Calculated properties

We ran r²SCAN+rVV10 on a Pca2_1 HfO₂(001) ferroelectric capacitor with Co-terminated CoSi₂(001) electrodes under short-circuit boundary conditions (8 cation planes thick, fluorite-type CoSi2 strained to fit the film, abrupt single-domain model, polarization counted from cubic fluorite, polarized from bottom to top, with one O moved from the film's outermost layer into the electrode at the top interface, one per 52 Å², neutral cell, planes counted from the interface that the polarization points away from) (remark: not checked against measurements; the electrode is strained by up to 5.6%) and found that its mean net Bader charge on the cations of cation layer 7 is 2.66 e and its mean net Bader charge on the cations of cation layer 8 is 2.31 e.
We ran r²SCAN+rVV10 on wurtzite Al₀.₇₅Y₀.₂₅N(0001) sandwiched between short-circuited B-terminated ZrB₂(0001) electrodes (8 cation layers, ordered alloy with the minority cation in zigzag chains, AlB₂-structure ZrB₂ electrodes strained to the film's in-plane lattice, abrupt interfaces, single domain, layer 1 at the interface the polarization points away from) (remark: not checked against measurements; the electrode is strained by up to 5.6%) and found that its mean net Bader charge on the cations of cation layer 7 is 2.28 e and its mean net Bader charge on the cations of cation layer 8 is 2.23 e.